DFT results

Crystal; Symmetry; System; Theory; Remark; Result
amorphous InGaZnO4 (cooled at 270 K/ps); -; "O atom (bonded to 3 In and 1 Zn; 3.33 Å from the defect) at an O vacancy holding one H (charge -1; as H on metal; the missing O was bonded to 2 In and 2 Ga; nearest metals Ga at 1.8 Å, Ga at 2.3 Å, In at 2.5 Å, Zn at 3.4 Å and In at 3.5 Å)"; DFT (r2SCAN); "such values missed their lab check; a learned potential made the glass; the structure isn't a minimum in HSE06; it may ionize in a larger cell; metals trap two of the electrons, and in HSE06 such forms are almost never as stable as charge +1; includes a lasting rearrangement of the glass"; "C_Q(¹⁷O) -1.70 MHz; asymmetry ηQ of the quadrupole coupling tensor 0.89"
quartz (SiO₂); P3₂21; (C(Si)–Vac(O)) defect complex, most favourable atomic arrangement for each defect charge; DD-r²SCAN; "the supercell may bias an open shell's anisotropy; depends on the cell's size; not checked against measurements"; "algebraically smallest eigenvalue of Pij, the elastic dipole tensor, in the -1 charge state with EF at the valence-band edge (positive if the crystal expands) -16.5 eV; P2 (principal elastic dipole components ordered P1 ≤ P2 ≤ P3, positive = expansive), q = -1, EF = E_VBM -9.4 eV; maximum eigenvalue of the elastic dipole tensor Pij for q = -1 and EF = E_VBM (positive = expansive) 6.8 eV"